DFT results

4H-SiC(11-20) with an overlayer of SiO2, interstitial C (charge 0; 0.8 Å into the amorphous SiO2 from the interface; nearest its centre are C at 0.0 Å, O at 1.2 Å and C at 1.5 Å) in a stack
functional: PBEsol on HSE06 geometries
remark: atoms' shifts narrowly missed their lab check; one small model of the interface; atoms move off their sites
defect-induced O 1s core-level binding-energy shift without final-state effects, for an individual atom 1.2 Å from the defect centre: -0.72 eV
defect-induced C 1s core-level binding-energy shift without final-state effects, for an individual atom 1.5 Å from the defect centre: -1.06 eV
defect-induced Si 2p core-level binding-energy shift without final-state effects, for an individual atom 1.9 Å from the defect centre: -0.29 eV
defect-induced Si 2p core-level binding-energy shift without final-state effects, for an individual atom 2.4 Å from the defect centre: 0.32 eV
defect-induced O 1s core-level binding-energy shift without final-state effects, for an individual atom 2.6 Å from the defect centre: 0.19 eV
defect-induced Si 2p core-level binding-energy shift without final-state effects, for an individual atom 2.8 Å from the defect centre: 0.00 eV

monoclinic HfO2(001) between Ti3AlC(001) electrodes, interstitial N (0.4 Å outside the electrode's outer plane; nearest its centre are N at 0.0 Å, Al at 2.0 Å and Al at 2.0 Å) in a stack
functional: PBEsol on r2SCAN geometries
remark: atoms' shifts narrowly missed their lab check; one small model of the interface; the stack's own moments are left out
defect-induced initial-state O 1s binding-energy shift for one atom 2.9 Å from the defect center (higher-valued of 2 site types at that distance): -0.11 eV
defect-induced O 1s core-level binding-energy shift without final-state effects, for an individual atom 3.0 Å from the defect centre: -0.06 eV
defect-induced O 1s core-level binding-energy shift without final-state effects, for an individual atom 3.1 Å from the defect centre: -0.01 eV
defect-induced C 1s core-level binding-energy shift without final-state effects, for an individual atom 3.1 Å from the defect centre: 0.01 eV
defect-induced C 1s core-level binding-energy shift without final-state effects, for an individual atom 3.2 Å from the defect centre: 0.01 eV
defect-induced O 1s core-level binding-energy shift without final-state effects, for an individual atom 3.2 Å from the defect centre: -0.05 eV

SiO2 on strained Si0.5Ge0.5(001) lattice-matched in plane to Si, Si dangling bond (backed by one Ge, one O and one Si) (charge 0; spin moment 1 μB; 0.7 Å into the Si0.5Ge0.5 from the interface; nearest its centre are Si at 0.0 Å, O at 1.6 Å and Si at 2.3 Å) in a stack
functional: PBEsol on HSE06 geometries
remark: atoms' shifts narrowly missed their lab check; one small model of the interface; the alloy is an ordered stand-in
defect-induced O 1s core-level binding-energy shift without final-state effects, for an individual atom 3.9 Å from the defect centre: -0.05 eV
defect-induced Ge 2p core-level binding-energy shift without final-state effects, for an individual atom 3.9 Å from the defect centre: 0.02 eV
defect-induced O 1s core-level binding-energy shift without final-state effects, for an individual atom 4.0 Å from the defect centre: -0.01 eV

HfO2/SiO2/strained-Si0.75Ge0.25(001) stack (Si in-plane lattice parameter), Si dangling bond (backed by two Ge and one O) with Sb in place of the Si (charge 0; at the Si0.75Ge0.25/SiO2 interface at the channel's lower face; nearest its centre are Sb at 0.0 Å, O at 2.0 Å and Ge at 2.6 Å) in a stack
functional: PBEsol on HSE06 geometries
remark: atoms' shifts narrowly missed their lab check; one small model of the interface; the alloy is an ordered stand-in
defect-induced O 1s core-level binding-energy shift without final-state effects, for an individual atom 4.1 Å from the defect centre: 0.02 eV
initial-state contribution to the defect-induced Si 2p binding-energy shift ΔE_B, averaged over 2 atoms at a distance of 4.1 Å from the defect center: -0.03 eV
defect-induced Ge 2p core-level binding-energy shift without final-state effects, for an individual atom 4.1 Å from the defect centre: 0.01 eV
defect-induced Si 2p core-level binding-energy shift without final-state effects, for an individual atom 4.2 Å from the defect centre: 0.02 eV
defect-induced O 1s core-level binding-energy shift without final-state effects, for an individual atom 4.2 Å from the defect centre: 0.01 eV
initial-state contribution to the defect-induced O 1s binding-energy shift ΔE_B, averaged over 2 atoms at a distance of 4.3 Å from the defect center: 0.00 eV

o-phase Hf0.5Zr0.5O2 MIM stack (TiN(111) electrodes, O excess of 5.6 atoms nm⁻²), C on O's site (1.4 Å outside the electrode's outer plane that the polarization points towards; nearest its centre are C at 0.0 Å, Ti at 2.1 Å and Hf at 2.1 Å) in a stack
functional: PBEsol on r2SCAN geometries
remark: atoms' shifts narrowly missed their lab check; one small model of the interface; the oxide has a head-to-head domain wall
defect-induced O 1s core-level binding-energy shift without final-state effects, for an individual atom 3.0 Å from the defect centre: -0.18 eV
defect-induced N 1s core-level binding-energy shift without final-state effects, for an individual atom 3.0 Å from the defect centre: -0.05 eV
initial-state contribution to the defect-induced N 1s binding-energy shift ΔE_B, averaged over 2 atoms at a distance of 3.1 Å from the defect center: -0.05 eV
defect-induced O 1s core-level binding-energy shift without final-state effects, for an individual atom 3.1 Å from the defect centre: -0.11 eV
initial-state contribution to the defect-induced O 1s binding-energy shift ΔE_B, averaged over 2 atoms at a distance of 3.2 Å from the defect center: -0.14 eV
defect-induced O 1s core-level binding-energy shift without final-state effects, for an individual atom 3.3 Å from the defect centre: -0.12 eV

Si4O5N2 layer on the (001) surface of silicon, Si vacancy (charge -1; spin moment 1 μB; 1.8 Å into the Si from the interface; nearest its centre are O at 1.5 Å, Si at 2.3 Å and Si at 2.3 Å) in a stack
functional: PBEsol on HSE06 geometries
remark: atoms' shifts narrowly missed their lab check; one small model of the interface
defect-induced O 1s core-level binding-energy shift without final-state effects, for an individual atom 3.5 Å from the defect centre: -0.07 eV
initial-state contribution to the defect-induced Si 2p binding-energy shift ΔE_B, averaged over 2 atoms at a distance of 3.5 Å from the defect center: 0.22 eV
defect-induced O 1s core-level binding-energy shift without final-state effects, for an individual atom 3.6 Å from the defect centre: -0.39 eV
defect-induced Si 2p core-level binding-energy shift without final-state effects, for an individual atom 3.8 Å from the defect centre: -0.33 eV
initial-state Si 2p binding-energy shift caused by the defect (mean over 2 atoms 4.0 Å from the defect's centre, the 3rd highest in value of 3 sorts there): -0.46 eV
initial-state Si 2p BE shift due to the defect for the atom with the 2nd highest of 3 distinct values 4.0 Å from its center: -0.37 eV

SiO2-covered Si(001) strained by 1.5% in biaxial compression, Si dangling bond (backed by three Si, a centre of the Pb family) (charge -1; 0.7 Å into the Si from the interface; nearest its centre are Si at 0.0 Å, Si at 2.3 Å and Si at 2.3 Å) in a stack
functional: PBEsol on HSE06 geometries
remark: atoms' shifts narrowly missed their lab check; one small model of the interface
defect-induced O 1s core-level binding-energy shift without final-state effects, for an individual atom 3.5 Å from the defect centre: -0.54 eV
defect-induced Si 2p core-level binding-energy shift without final-state effects, for an individual atom 3.6 Å from the defect centre: -0.36 eV
initial-state contribution to the defect-induced Si 2p binding-energy shift ΔE_B, averaged over 2 atoms at a distance of 3.7 Å from the defect center: -0.36 eV
initial-state contribution to the defect-induced O 1s binding-energy shift ΔE_B, averaged over 2 atoms at a distance of 3.8 Å from the defect center: -0.35 eV
defect-induced Si 2p core-level binding-energy shift without final-state effects, for an individual atom 4.0 Å from the defect centre: -0.35 eV
defect-induced ΔE_B(Si 2p) (initial state, averaged over 2 atoms 4.1 Å from the defect center, lower of 2 distinct values there): -0.39 eV

HfO2/SiO2 on Si(001), Si dangling bond (backed by two Si and one O) with added CH3 (charge 0; 0.2 Å into the amorphous SiO2 from the Si/SiO2 interface at the channel's upper face; nearest its centre are C at 0.2 Å, H at 1.1 Å and H at 1.2 Å) in a stack
functional: PBEsol on HSE06 geometries
remark: atoms' shifts narrowly missed their lab check; one small model of the interface
defect-induced O 1s core-level binding-energy shift without final-state effects, for an individual atom 3.4 Å from the defect centre: 0.08 eV
defect-induced Si 2p core-level binding-energy shift without final-state effects, for an individual atom 3.5 Å from the defect centre: 0.03 eV
initial-state contribution to the defect-induced Si 2p binding-energy shift ΔE_B, averaged over 3 atoms at a distance of 3.6 Å from the defect center: 0.03 eV
change in Si 2p binding energy on introducing the defect (initial-state model, single atom, lower in value of 2 kinds of site 3.7 Å from the defect centre): -0.01 eV
defect-induced initial-state Si 2p binding-energy shift for one atom 3.7 Å from the defect center (higher-valued of 2 site types at that distance): 0.06 eV
initial-state contribution to the defect-induced Si 2p binding-energy shift ΔE_B, averaged over 2 atoms at a distance of 3.8 Å from the defect center: 0.02 eV

Al2O3 on As-terminated In0.5Ga0.5As(001), regular As-As bond with added H (charge +1; 1.4 Å into the In0.5Ga0.5As from the interface; nearest its centre are H at 0.6 Å, As at 1.9 Å and As at 2.3 Å) in a stack
functional: PBEsol on HSE06 geometries
remark: atoms' shifts narrowly missed their lab check; one small model of the interface; the alloy is an ordered stand-in
defect-induced O 1s core-level binding-energy shift without final-state effects, for an individual atom 4.1 Å from the defect centre: 0.15 eV
defect-induced O 1s core-level binding-energy shift without final-state effects, for an individual atom 4.3 Å from the defect centre: 0.22 eV
defect-induced O 1s core-level binding-energy shift without final-state effects, for an individual atom 4.7 Å from the defect centre: 0.20 eV
defect-induced As 3d core-level binding-energy shift without final-state effects, for an individual atom 4.8 Å from the defect centre: 0.91 eV
defect-induced Al 2p core-level binding-energy shift without final-state effects, for an individual atom 5.2 Å from the defect centre: 0.16 eV
defect-induced Al 2p core-level binding-energy shift without final-state effects, for an individual atom 6.0 Å from the defect centre: 0.27 eV

a-Al2O3/a-InGaZn4O7 stack, O vacancy with added 2 H (charge +4; 0.1 Å into the amorphous InGaZn4O7 from the interface; nearest its centre are O at 1.6 Å, Zn at 1.8 Å and O at 2.0 Å) in a stack
functional: PBEsol on HSE06 geometries
remark: atoms' shifts narrowly missed their lab check; one small model of the interface; includes a wider rearrangement of the stack; the passivant doesn't stay bonded at the defect
defect-induced O 1s core-level binding-energy shift without final-state effects, for an individual atom 2.7 Å from the defect centre: 3.55 eV
defect-induced Ga 2p core-level binding-energy shift without final-state effects, for an individual atom 2.8 Å from the defect centre: 0.58 eV
defect-induced Zn 2p core-level binding-energy shift without final-state effects, for an individual atom 2.8 Å from the defect centre: 1.39 eV
defect-induced O 1s core-level binding-energy shift without final-state effects, for an individual atom 2.8 Å from the defect centre: 1.79 eV
defect-induced O 1s core-level binding-energy shift without final-state effects, for an individual atom 3.1 Å from the defect centre: 0.73 eV
defect-induced O 1s core-level binding-energy shift without final-state effects, for an individual atom 3.3 Å from the defect centre: 0.65 eV

Al2O3/GaN(0001), O vacancy (charge 0; 2.7 Å into the amorphous Al2O3 from the interface at the Ga face (0001) of GaN; nearest its centre are Al at 1.4 Å, Al at 1.8 Å and Al at 1.9 Å) in a stack
functional: PBEsol on HSE06 geometries
remark: atoms' shifts narrowly missed their lab check; one small model of the interface; the glass has partly ordered
defect-induced O 1s core-level binding-energy shift without final-state effects, for an individual atom 2.8 Å from the defect centre: 0.10 eV
change in O 1s binding energy on introducing the defect (initial-state model, single atom, lower in value of 2 kinds of site 2.9 Å from the defect centre): -0.20 eV
defect-induced initial-state O 1s binding-energy shift for one atom 2.9 Å from the defect center (higher-valued of 2 site types at that distance): 0.00 eV
defect-induced O 1s core-level binding-energy shift without final-state effects, for an individual atom 3.1 Å from the defect centre: -0.33 eV
initial-state O 1s BE shift due to the defect for the atom with the 3rd highest of 3 distinct values 3.2 Å from its center: -0.10 eV
initial-state O 1s BE shift due to the defect for the atom with the 2nd highest of 3 distinct values 3.2 Å from its center: 0.05 eV

amorphous HfO2 on amorphous InGa3Zn2O8, O vacancy (charge +2; 4.1 Å into the amorphous InGa3Zn2O8 from the interface; nearest its centre are O at 2.3 Å, In at 2.3 Å and In at 2.4 Å) in a stack
functional: PBEsol on HSE06 geometries
remark: atoms' shifts narrowly missed their lab check; one small model of the interface; includes a wider rearrangement of the stack; atoms move off their sites
change in O 1s binding energy on introducing the defect (initial-state model, single atom, lower in value of 2 kinds of site 2.8 Å from the defect centre): 0.55 eV
defect-induced initial-state O 1s binding-energy shift for one atom 2.8 Å from the defect center (higher-valued of 2 site types at that distance): 0.68 eV
defect-induced Zn 2p core-level binding-energy shift without final-state effects, for an individual atom 3.0 Å from the defect centre: 0.38 eV
defect-induced O 1s core-level binding-energy shift without final-state effects, for an individual atom 3.0 Å from the defect centre: 0.27 eV
change in O 1s binding energy on introducing the defect (initial-state model, single atom, lower in value of 2 kinds of site 3.2 Å from the defect centre): 0.28 eV
defect-induced initial-state O 1s binding-energy shift for one atom 3.2 Å from the defect center (higher-valued of 2 site types at that distance): 0.53 eV

orthorhombic Hf0.5Zr0.5O2(100) on amorphous SiO2, O vacancy (charge +2; 0.7 Å into the amorphous SiO2 from the interface; nearest its centre are O at 2.1 Å, O at 2.4 Å and Hf at 2.5 Å) in a stack
functional: PBEsol on HSE06 geometries
remark: atoms' shifts narrowly missed their lab check; one small model of the interface; the alloy is an ordered stand-in; atoms move off their sites
defect-induced O 1s core-level binding-energy shift without final-state effects, for an individual atom 2.1 Å from the defect centre: 0.63 eV
defect-induced O 1s core-level binding-energy shift without final-state effects, for an individual atom 2.4 Å from the defect centre: 0.44 eV
defect-induced Hf 4f core-level binding-energy shift without final-state effects, for an individual atom 2.5 Å from the defect centre: 0.28 eV
defect-induced O 1s core-level binding-energy shift without final-state effects, for an individual atom 2.6 Å from the defect centre: 0.47 eV
defect-induced O 1s core-level binding-energy shift without final-state effects, for an individual atom 2.7 Å from the defect centre: 0.72 eV
change in Si 2p binding energy on introducing the defect (initial-state model, single atom, lower in value of 2 kinds of site 2.9 Å from the defect centre): 0.54 eV

a-HfO2/a-SiO2 stack, interstitial H (charge +1; 5.7 Å into the amorphous SiO2 from the interface; nearest its centre are H at 0.0 Å, O at 1.0 Å and O at 1.9 Å) in a stack
functional: PBEsol on HSE06 geometries
remark: atoms' shifts narrowly missed their lab check; one small model of the interface
defect-induced O 1s core-level binding-energy shift without final-state effects, for an individual atom 1.0 Å from the defect centre: 3.36 eV
defect-induced O 1s core-level binding-energy shift without final-state effects, for an individual atom 1.9 Å from the defect centre: 1.26 eV
defect-induced Si 2p core-level binding-energy shift without final-state effects, for an individual atom 2.3 Å from the defect centre: 1.53 eV
defect-induced Si 2p core-level binding-energy shift without final-state effects, for an individual atom 2.4 Å from the defect centre: 1.59 eV
initial-state contribution to the defect-induced O 1s binding-energy shift ΔE_B, averaged over 2 atoms at a distance of 2.8 Å from the defect center: 1.12 eV
defect-induced Si 2p core-level binding-energy shift without final-state effects, for an individual atom 2.9 Å from the defect centre: 0.90 eV

a-HfO2/a-Al2O3 stack, O vacancy (charge +2; 0.3 Å into the amorphous Al2O3 from the interface; nearest its centre are O at 0.2 Å, Al at 1.7 Å and Hf at 2.1 Å) in a stack
functional: PBEsol on HSE06 geometries
remark: atoms' shifts narrowly missed their lab check; one small model of the interface; includes a wider rearrangement of the stack; atoms move off their sites; the defect has rebonded away from its first site
defect-induced O 1s core-level binding-energy shift without final-state effects, for an individual atom 2.7 Å from the defect centre: 0.09 eV
defect-induced O 1s core-level binding-energy shift without final-state effects, for an individual atom 2.9 Å from the defect centre: 0.39 eV
change in O 1s binding energy on introducing the defect (initial-state model, single atom, lower in value of 2 kinds of site 3.0 Å from the defect centre): -0.20 eV
defect-induced initial-state O 1s binding-energy shift for one atom 3.0 Å from the defect center (higher-valued of 2 site types at that distance): 0.22 eV
defect-induced O 1s core-level binding-energy shift without final-state effects, for an individual atom 3.2 Å from the defect centre: 0.22 eV
initial-state O 1s BE shift due to the defect for the atom with the 3rd highest of 3 distinct values 3.3 Å from its center: 0.09 eV

structural model 2 of GeO2 on (001)-oriented Ge, Ge dangling bond (backed by two O and one Ge) (charge +1; 0.2 Å into the amorphous GeO2 from the interface; nearest its centre are Ge at 0.0 Å, O at 1.7 Å and O at 1.8 Å) in a stack
functional: PBEsol on HSE06 geometries
remark: atoms' shifts narrowly missed their lab check; one small model of the interface
defect-induced O 1s core-level binding-energy shift without final-state effects, for an individual atom 3.9 Å from the defect centre: 0.54 eV
defect-induced Ge 2p core-level binding-energy shift without final-state effects, for an individual atom 4.0 Å from the defect centre: 0.32 eV
initial-state O 1s BE shift due to the defect for the atom with the 3rd highest of 3 distinct values 4.1 Å from its center: 0.06 eV
initial-state O 1s BE shift due to the defect for the atom with the 2nd highest of 3 distinct values 4.1 Å from its center: 0.28 eV
defect-induced O 1s XPS binding energy shift in the initial-state approximation for the one atom of the highest-valued of 3 types located 4.1 Å from the center of the defect: 0.44 eV

SiO2 on Si3N4, O vacancy (charge 0; 1.4 Å into the amorphous SiO2 from the interface; nearest its centre are N at 0.1 Å, Si at 1.6 Å and Si at 1.7 Å) in a stack
functional: PBEsol on HSE06 geometries
remark: atoms' shifts narrowly missed their lab check; one small model of the interface; atoms move off their sites
change in O 1s binding energy on introducing the defect (initial-state model, single atom, lower in value of 2 kinds of site 2.8 Å from the defect centre): -0.25 eV
defect-induced initial-state O 1s binding-energy shift for one atom 2.8 Å from the defect center (higher-valued of 2 site types at that distance): 0.00 eV
defect-induced O 1s core-level binding-energy shift without final-state effects, for an individual atom 2.9 Å from the defect centre: 0.38 eV
defect-induced N 1s core-level binding-energy shift without final-state effects, for an individual atom 2.9 Å from the defect centre: -0.21 eV
defect-induced O 1s core-level binding-energy shift without final-state effects, for an individual atom 3.0 Å from the defect centre: 0.05 eV
defect-induced O 1s core-level binding-energy shift without final-state effects, for an individual atom 3.1 Å from the defect centre: -0.08 eV

a-SiO2/a-InGaZnO4 stack, O vacancy with added H (charge +1; 0.4 Å into the amorphous SiO2 from the interface; nearest its centre are H at 0.0 Å, Si at 1.5 Å and Zn at 1.9 Å) in a stack
functional: PBEsol on HSE06 geometries
remark: atoms' shifts narrowly missed their lab check; one small model of the interface
defect-induced initial-state O 1s binding-energy shift for one atom 2.8 Å from the defect center (higher-valued of 2 site types at that distance): 0.67 eV
defect-induced In 3d core-level binding-energy shift without final-state effects, for an individual atom 2.9 Å from the defect centre: 0.61 eV
defect-induced O 1s core-level binding-energy shift without final-state effects, for an individual atom 2.9 Å from the defect centre: 0.67 eV
defect-induced Ga 2p core-level binding-energy shift without final-state effects, for an individual atom 2.9 Å from the defect centre: 0.45 eV
defect-induced Si 2p core-level binding-energy shift without final-state effects, for an individual atom 3.1 Å from the defect centre: 0.37 eV
defect-induced O 1s core-level binding-energy shift without final-state effects, for an individual atom 3.2 Å from the defect centre: 0.59 eV

a-Al2O3/a-InGaZnO4 stack, interstitial H (charge +1; 2.2 Å into the amorphous InGaZnO4 from the interface; nearest its centre are H at 0.0 Å, O at 1.0 Å and O at 1.8 Å) in a stack
functional: PBEsol on HSE06 geometries
remark: atoms' shifts narrowly missed their lab check; one small model of the interface; includes a wider rearrangement of the stack
defect-induced O 1s core-level binding-energy shift without final-state effects, for an individual atom 1.0 Å from the defect centre: 0.68 eV
defect-induced O 1s core-level binding-energy shift without final-state effects, for an individual atom 1.8 Å from the defect centre: 0.44 eV
defect-induced O 1s core-level binding-energy shift without final-state effects, for an individual atom 2.4 Å from the defect centre: 0.11 eV
defect-induced Zn 2p core-level binding-energy shift without final-state effects, for an individual atom 2.5 Å from the defect centre: 0.10 eV
defect-induced Zn 2p core-level binding-energy shift without final-state effects, for an individual atom 2.6 Å from the defect centre: 0.03 eV
defect-induced In 3d core-level binding-energy shift without final-state effects, for an individual atom 2.6 Å from the defect centre: 0.04 eV

O-enriched TiN(001)/monoclinic HfO2(010)/TiN(001) heterostructure (O excess of 3.7 nm⁻²), N vacancy (in the electrode's outer plane; nearest its centre are Ti at 2.1 Å, Ti at 2.2 Å and Ti at 2.3 Å) in a stack
functional: PBEsol on r2SCAN geometries
remark: atoms' shifts narrowly missed their lab check; one small model of the interface
defect-induced initial-state O 1s binding-energy shift for one atom 3.1 Å from the defect center (higher-valued of 2 site types at that distance): 0.14 eV
defect-induced N 1s core-level binding-energy shift without final-state effects, for an individual atom 3.1 Å from the defect centre: -0.05 eV

a-HfO2-coated MoS2 monolayer, O vacancy (charge +2; 6.1 Å into the amorphous HfO2 from the interface; nearest its centre are O at 2.3 Å, O at 2.3 Å and O at 2.4 Å) in a stack
functional: PBEsol on HSE06+D3(BJ) geometries
remark: atoms' shifts narrowly missed their lab check; one small model of the interface; includes a wider rearrangement of the stack
defect-induced initial-state O 1s binding-energy shift for one atom 2.7 Å from the defect center (higher-valued of 2 site types at that distance): 0.43 eV
defect-induced Hf 4f core-level binding-energy shift without final-state effects, for an individual atom 2.7 Å from the defect centre: 0.10 eV
defect-induced Hf 4f core-level binding-energy shift without final-state effects, for an individual atom 2.8 Å from the defect centre: -0.11 eV
defect-induced O 1s core-level binding-energy shift without final-state effects, for an individual atom 2.8 Å from the defect centre: 0.42 eV
defect-induced Hf 4f core-level binding-energy shift without final-state effects, for an individual atom 3.0 Å from the defect centre: 0.21 eV
change in O 1s binding energy on introducing the defect (initial-state model, single atom, lower in value of 2 kinds of site 3.5 Å from the defect centre): 0.13 eV

a-Al2O3/a-In3GaZn2O8 stack, O vacancy with added N (charge -1; 5.3 Å into the amorphous Al2O3 from the interface; nearest its centre are N at 0.0 Å, Al at 1.8 Å and Al at 1.9 Å) in a stack
functional: PBEsol on HSE06 geometries
remark: atoms' shifts narrowly missed their lab check; one small model of the interface
defect-induced O 1s core-level binding-energy shift without final-state effects, for an individual atom 3.1 Å from the defect centre: -0.29 eV
defect-induced O 1s core-level binding-energy shift without final-state effects, for an individual atom 3.3 Å from the defect centre: -0.36 eV
defect-induced Al 2p core-level binding-energy shift without final-state effects, for an individual atom 3.4 Å from the defect centre: -0.45 eV
defect-induced Al 2p core-level binding-energy shift without final-state effects, for an individual atom 3.6 Å from the defect centre: -0.40 eV

monoclinic ZrO2(010) between TiN(001) electrodes with 5.5 more O per nm², interstitial O (1.8 Å into the monoclinic ZrO2(010) from the electrode's outer plane; nearest its centre are O at 0.0 Å, Ti at 1.8 Å and Zr at 2.0 Å) in a stack
functional: PBEsol on r2SCAN geometries
remark: atoms' shifts narrowly missed their lab check; one small model of the interface; includes a wider rearrangement of the stack
defect-induced O 1s core-level binding-energy shift without final-state effects, for an individual atom 2.9 Å from the defect centre: -0.03 eV
defect-induced O 1s core-level binding-energy shift without final-state effects, for an individual atom 3.0 Å from the defect centre: -0.02 eV
defect-induced N 1s core-level binding-energy shift without final-state effects, for an individual atom 3.0 Å from the defect centre: -0.14 eV
defect-induced N 1s core-level binding-energy shift without final-state effects, for an individual atom 3.1 Å from the defect centre: -0.21 eV
change in Ti 2p binding energy on introducing the defect (initial-state model, single atom, lower in value of 2 kinds of site 3.3 Å from the defect centre): -0.15 eV
defect-induced initial-state Ti 2p binding-energy shift for one atom 3.3 Å from the defect center (higher-valued of 2 site types at that distance): 0.11 eV